2H-WTe2 in P63/mmc, sheet, 4 layers by PBE => ionisation energy 3.91 eV
PdTeSe in P3m1, (11-20) surface, 3.9 Å film by PBEsol => ionisation energy 4.26 eV
YAl3N4 in P3m1, (11-20) surface, 6.5 Å film by HSE06 => ionisation energy 5.26 eV
Si$_3$Ge in Imm2, (010) surface, d$_{slab}$ = 12.9 Å, hydrogen termination by LDA => ionisation energy 4.55 eV
SrCa$_2$F$_6$, (110) slab, roughly 10 Å in thickness, corresponding to a {111} face of the cubic parent by r2SCAN => ionisation energy 8.29 eV
ilmenite-type magnesium metasilicate, (11-20) surface, film thickness 9.6 Å by PBE => ionisation energy 6.69 eV
yttrium nitride, (001) slab, approx. thickness 15 Å, La instead of the outermost Y by LDA => ionisation energy 2.32 eV
InGaPAs in R3m, (11-20) surface, film thickness 8.3 Å by PBE => ionisation energy 5.12 eV
silicon disulfide in P4$_2$/nmc, 2D form, 1L by HSE06@PBE => ionisation energy 6.25 eV
ZnSe, (110) film, about 8 Å thick by LDA => ionisation energy 5.92 eV
Pb$_2$Sn$_2$SO$_3$, 2D form by PBE => ionisation energy 4.47 eV
fluorite CdF2 in Fm-3m, (111) surface, 12.7 Å film by PBEsol => ionisation energy 8.30 eV [measured: CdF2 (Fm-3m): ionisation energy = 11.7 eV (photoemission threshold, Ar-sputtered and annealed surface, UPS)]
cobalt chloride, Li$_\text{Co}$ in a sheet, 14.3% Li-doped by r2SCAN => ionisation energy 6.98 eV
NaBiCl4, sheet by HSE06@PBE => ionisation energy 8.16 eV
Zn$_2$NCl in R3m, 2D form, 1L by PBE+D3(BJ) (remark: doubtful) => ionisation energy 4.06 eV
rutile manganese(II) fluoride, (001) surface, film thickness 8.3 Å by WC (remark: not the ground state) => ionisation energy 4.14 eV